Calculated properties

According to LAK on r2SCAN geometries, an In atom (neighbours O at 1.98, 2.03, 2.09 and 2.21 Å; nearest metal Zn at 2.91 Å; 2.33 Å from the defect) at an O vacancy (charge +1; the missing O was bonded to 2 In and 1 Ga; nearest metals Ga at 1.7 Å, In at 2.0 Å, In at 2.3 Å, Ga at 3.3 Å and Zn at 3.8 Å) in amorphous InGaZnO4 of low density (4.75 g/cm³) (remark: a learned potential made the glass; this form is never the stable one in HSE06) has a local s spin magnetization inside the PAW sphere of 0.001 electrons, a np↑ − np↓ within the atomic PAW sphere of -0.002 electrons and a l = 2 spin population in the atom's PAW augmentation sphere of 0.003 electrons.